Calculated properties

At the DFT (r2SCAN) level, a neutral Ga-on-Sb antisite defect (Ga$_\text{Sb}$) (site 3 of 3) in ordered In$_{0.8}$Ga$_{0.2}$As$_{0.4}$Sb$_{0.6}$ (space group #8) (supercell size: 30 atoms, reference: pure elements) (remark: doubtful) shows a defect formation enthalpy ΔH$_f$ of 1.40 eV.
According to hybrid DFT (HSE06), the (001) face of TiSiO$_4$ (space group #4) (4.8 Å thick film) has a CBM depth below vacuum of 4.94 eV.
At the DFT (PBEsol) level, Ga replacing Ge (Ga$_\text{Ge}$) (9-fold site) in Ta$_5$Ge$_3$ (space group #69) (1-in-12 replacement) shows a D(E) averaged from about 0.4 eV below to about 0.4 eV above E$_F$ of 0.346 states/eV per atom.
According to PBE+D3(BJ)+U, a neutral Mg-site vacancy (V$_\text{Mg}$) in ordered Mg$_{0.75}$Zn$_{0.25}$O (space group #221) (calculated in a cell of 32 atoms) has a maximum site-projected spin moment of 0.131 Bohr magnetons.
According to DFT (PBE), a neutral interstitial O atom (O$_\text{i}$) in ordered Sc$_{0.5}$Al$_{0.5}$N (space group #156) (supercell size: 36 atoms, reference: pure elements) (remark: doubtful: it includes the strain energy of another functional's geometry) has a defect formation enthalpy ΔH$_f$ of -0.27 eV.
According to EAM (force field), the (001) face of fcc Au (8.3 Å thick film) has a surface energy σ of 0.62 J/m². In the lab, Au (Fm-3m) shows a mean surface energy of 1.4 J/m² (solid-vapor).
At the DFT (PBE) level, ordered Cd$_{0.5}$Hg$_{0.5}$S$_{0.5}$Se$_{0.5}$ (space group #156) (remark: doubtful) shows an elastic stiffness coefficient c$_{44}$ of 12.49 GPa, an isotropic Poisson ratio (VRH) of 0.363, a longitudinal wave velocity of the polycrystalline aggregate of 3.258 km/s, a polycrystalline transverse sound velocity of 1.513 km/s and a Debye temperature from elastic constants of 166.4 K.
According to DFT (PBEsol), the (100) face of TaSiAs (space group #129) (7.0 Å thick film) has a D(E) averaged from about 0.2 eV below to about 0.2 eV above E$_F$ of 0.636 states/eV per atom.